Simulation summary

We ran DFT (PBEsol) on V_{Pd}⁰ in FePd₂Cu [P4/mmm] (32 atoms/cell) and found that its mean outward shift of the defect site's first shell of neighbours is -0.047 Å and its largest shift of a host atom is 0.063 Å. We ran hybrid DFT (HSE06) on Hg_{Cd}⁰ (site 2 of 5) in MgCd₅HgTe₇ [P1] (28 atoms/cell) and found that its mean outward shift of the defect site's first shell of neighbours is 0.002 Å and its largest shift of a host atom is 0.005 Å. When a neutral Y vacancy (site 2 of 3) in Y5HfN6 [C2/m] (36-atom cell) is calculated with DFT (r2SCAN), the mean outward shift of the defect site's first shell of neighbours is 0.158 Å and the largest shift of a host atom is 0.184 Å. When Bi_{Ni}⁰ in Ni₃In₂Bi [P6̄m2] (36 atoms/cell) is calculated with DFT (r2SCAN), the mean outward shift of the defect site's first shell of neighbours is 0.169 Å and the largest shift of a host atom is 0.285 Å. We ran DFT (r2SCAN) on V_{Ta}⁰ (site 2 of 2) in Ta₄InC₂P [P6̄m2] (32 atoms/cell) and found that its mean outward shift of the defect site's first shell of neighbours is -0.002 Å and its largest shift of a host atom is 0.088 Å. When Pt_{Ge}⁰ in ScPtGe [Pnma] (24 atoms/cell) is calculated with DFT (r2SCAN), the mean outward shift of the defect site's first shell of neighbours is -0.011 Å and the largest shift of a host atom is 0.176 Å. When a neutral Ga vacancy (site 4 of 5) in Ga5Al2Sb7 [R3m] (42-atom cell) is calculated with DFT (r2SCAN), the mean outward shift of the defect site's first shell of neighbours is -0.231 Å and the largest shift of a host atom is 0.248 Å. We ran DFT (r2SCAN) on V_{Mg}⁰ (next to 1 Cu, 2 Ir, 5 La and 4 Mg) in Mg₄La₂IrCu [Amm2] (24 atoms/cell) and found that its mean outward shift of the defect site's first shell of neighbours is -0.002 Å and its largest shift of a host atom is 0.156 Å.